YbEu₂SbO₆ in P2₁/c was studied in r²SCAN, where its convex hull distance ΔE_hull equals 6 meV/atom, its cohesion energy equals 5.47 eV atom⁻¹, its calculated density equals 8.36 g/cc and its formation enthalpy with spin-orbit coupling equals -2.876 eV atom⁻¹.